{"compound": "amorphous HfO2 with 6.7 OH groups/nm²", "system": "Hf atom (bonded to 4 F, and to 3 O of the surface) of intact adsorbed HfF4, surface concentration Γ = 0.84 nm⁻²", "method": "PBEsol ΔSCF on r²SCAN+rVV10 geometries", "remark": "its lab check passed, but had no case like this; one small patch, and a learned potential made the glass; less sure for a transition metal in a compound", "XPS chemical shift of Hf 4f7/2 from the substrate component [eV]": 1.34}